First-principles data

Sc4Bi3 (space group I-43d)
functional: r2SCAN+rVV10
G: 35.2 GPa
E: 90.3 GPa
negative ratio of transverse to axial strain: 0.28
crystal density: 7.68 g cm⁻³
modulus of hydrostatic compression: 69.6 GPa
elastic anisotropy (universal index): 0.12

Mn5Fe5Si6 (space group Amm2)
functional: DFT (r2SCAN)
volume magnetization μ_0M: 1.48 T
spin polarisation P(E_F): -45 %